[DFT (r2SCAN)] Cr5RbSe8 (C2/m): effective valence band density of states (300 K) = 7.1e+19 cm⁻³, splitting between the top valence band and the next same-spin band = 0.05 eV, energy distance to the opposite-spin VBM = 0.29 eV
[DFT (r2SCAN)] Gd3Bi5O12 (I-43m): effective valence band density of states (300 K) = 1.3e+20 cm⁻³, splitting between the top valence band and the next same-spin band = 0.00 eV, energy distance to the opposite-spin VBM = 0.04 eV
[r2SCAN+U] CrTiSnO6 (P42nm): effective valence band density of states (300 K) = 9.4e+19 cm⁻³, splitting between the top valence band and the next same-spin band = 0.00 eV, energy distance to the opposite-spin VBM = 0.24 eV
[r2SCAN+rVV10] SbOF3 (Immm): effective valence band density of states (300 K) = 3e+21 cm⁻³, energy separation between the two highest valence bands = 0.34 eV
[r2SCAN+U] ZnFe2O4 (P3m1): effective valence band density of states (300 K) = 7.5e+20 cm⁻³, splitting between the top valence band and the next same-spin band = 0.00 eV, energy distance to the opposite-spin VBM = 0.07 eV
[DFT (r2SCAN)] Pd2LiNaF6 (R3): effective valence band density of states (300 K) = 1.6e+21 cm⁻³, splitting between the top valence band and the next same-spin band = 0.00 eV, energy distance to the opposite-spin VBM = 0.05 eV
[r2SCAN+U] CaVP4O12 (C2/c): effective valence band density of states (300 K) = 4.6e+20 cm⁻³, splitting between the top valence band and the next same-spin band = 0.00 eV
[DFT (r2SCAN)] ZnEuCsO3 (Cmcm): effective valence band density of states (300 K) = 2.1e+20 cm⁻³, splitting between the top valence band and the next same-spin band = 0.00 eV, energy distance to the opposite-spin VBM = 1.02 eV
[r2SCAN+U] Cu2NiV3(PO4)6 (P1): effective valence band density of states (300 K) = 1e+21 cm⁻³, splitting between the top valence band and the next same-spin band = 0.24 eV, energy distance to the opposite-spin VBM = 0.55 eV
[r2SCAN+U+rVV10] Cr2RbCs3Br9 (P-3m1): effective valence band density of states (300 K) = 7.7e+19 cm⁻³, splitting between the top valence band and the next same-spin band = 1.29 eV, energy distance to the opposite-spin VBM = 1.35 eV
[DFT (r2SCAN)] Cu3(OH)2F4 (P21/c): effective valence band density of states (300 K) = 1.8e+20 cm⁻³, splitting between the top valence band and the next same-spin band = 0.00 eV, energy distance to the opposite-spin VBM = 0.07 eV
[r2SCAN+U] FeBa3F9 (Pnma): effective valence band density of states (300 K) = 2.2e+21 cm⁻³, splitting between the top valence band and the next same-spin band = 0.00 eV, energy distance to the opposite-spin VBM = 0.06 eV
[r2SCAN+U+rVV10] VTl2HCl6 (P21/c): effective valence band density of states (300 K) = 1.6e+20 cm⁻³, splitting between the top valence band and the next same-spin band = 0.00 eV, energy distance to the opposite-spin VBM = 0.47 eV
[DFT (r2SCAN)] CrLa4OS6 (Cm): effective valence band density of states (300 K) = 4.5e+19 cm⁻³, splitting between the top valence band and the next same-spin band = 1.17 eV, energy distance to the opposite-spin VBM = 0.12 eV
[r2SCAN+rVV10] AuYEuTe3 (Cmcm): effective valence band density of states (300 K) = 2.3e+20 cm⁻³, splitting between the top valence band and the next same-spin band = 0.00 eV, energy distance to the opposite-spin VBM = 0.49 eV
[r2SCAN+rVV10] AmFrI3 (Cmcm): effective valence band density of states (300 K) = 3e+20 cm⁻³, splitting between the top valence band and the next same-spin band = 0.00 eV, energy distance to the opposite-spin VBM = 2.74 eV
[r2SCAN+U] FrCrF6 (C2/m): effective valence band density of states (300 K) = 1.6e+21 cm⁻³, splitting between the top valence band and the next same-spin band = 1.25 eV, energy distance to the opposite-spin VBM = 1.25 eV
[DFT (r2SCAN)] UOS (P213): effective valence band density of states (300 K) = 4.5e+20 cm⁻³, splitting between the top valence band and the next same-spin band = 0.02 eV, energy distance to the opposite-spin VBM = 1.65 eV
[DFT (r2SCAN)] NaCuI3O9 (P-1): effective valence band density of states (300 K) = 5e+20 cm⁻³, splitting between the top valence band and the next same-spin band = 0.64 eV, energy distance to the opposite-spin VBM = 0.25 eV
[r2SCAN+rVV10] CrCsGeTe3 (P21/m): effective valence band density of states (300 K) = 6.5e+19 cm⁻³, splitting between the top valence band and the next same-spin band = 0.03 eV, energy distance to the opposite-spin VBM = 0.10 eV
[r2SCAN+rVV10] GdLiFr2Cl6 (Fm-3m): effective valence band density of states (300 K) = 6.7e+20 cm⁻³, splitting between the top valence band and the next same-spin band = 0.00 eV, energy distance to the opposite-spin VBM = 0.00 eV
[r2SCAN+U] CoP4O12 (P-1): effective valence band density of states (300 K) = 8.7e+20 cm⁻³, splitting between the top valence band and the next same-spin band = 0.00 eV, energy distance to the opposite-spin VBM = 0.02 eV
[r2SCAN+rVV10] MnCe2Rb2Se6 (C2/m): effective valence band density of states (300 K) = 9.2e+20 cm⁻³, splitting between the top valence band and the next same-spin band = 0.05 eV, energy distance to the opposite-spin VBM = 0.64 eV
[r2SCAN+U] Ba3U2O7 (C2): effective valence band density of states (300 K) = 9.5e+19 cm⁻³, splitting between the top valence band and the next same-spin band = 0.01 eV